Simulation summary

formula; case; method; remark; result
overall reaction Ti(N(CH3)2)4(g) + 2 SiH3N(CH3)2(g) → TiSi2(s) + 4 HN(CH3)2(g) + 2 CH3NCH2(g) + 2 H2(g); -; optB88-vdW//rev-vdW-DF2; this method missed its lab check, putting depositions too far uphill; "electronic energy change of the reaction, ΔE 3.31 eV; reaction free energy ΔG(T = 200 °C, p_i = 1 bar for each gas) 0.09 eV; reaction free energy ΔG(T = 300 °C, p_i = 1 bar for each gas) -0.55 eV; reaction free energy ΔG(T = 400 °C, p_i = 1 bar for each gas) -1.20 eV"
single Nb atom on freestanding monolayer 1H-WSe2 with one W and its six coordinating Se atoms removed; -; rev-vdW-DF2 on r2SCAN+rVV10 geometries; "the same calculation in r2SCAN+rVV10 missed its lab check; includes a lasting relaxation of the sheet; the empty opening is metastable"; "binding energy at the most stable site, relative to the free atom (positive = bound) 8.72 eV; relative energy of the deepest site (zero: adatom on pristine sheet) -6.73 eV"
m-ZrO2; Pb dopant on a Zr site (Pb_Zr), spin state with total moment 0 μB for defect charge 0 and 1 μB for defect charge -1; r2SCAN + one-dimensional multiphonon theory with HSE06 coupling; "one charge is never the lowest (negative U); such values missed their lab check badly, and real capture can be far faster"; direct multiphonon electron capture cross-section at 300 K, charge state 0 1.8e-15 cm²
clean Ru(0001); "band of the symmetric Ru-N stretch of N bonded to two C and two Ru (mixed with the motion of the slab's own bonds; one mode per cell) at the reacting site before the step NMe2* → MeN=CH2* + H* (earlier: NMe2 is adsorbed alone), cell covering 1.0 square nanometres"; r2SCAN+rVV10; not checked against measurements; infrared intensity I_⊥ (per cell, field perpendicular to the surface plane) 1.5 km/mol